Simulation summary

Formula & System & Method & Remark & Classical capture barrier from the configuration-coordinate curves (hole capture at charge 0) [eV] \\
\hline
m-hafnia & Mo-on-Hf substitution (MoHf), total magnetization (μB): 1 for q = +1, 2 for q = 0 & DFT-HSE06 & the host also self-traps holes; from an extrapolated curve; such barriers missed their lab check, and real ones can be far lower & 0.83 \\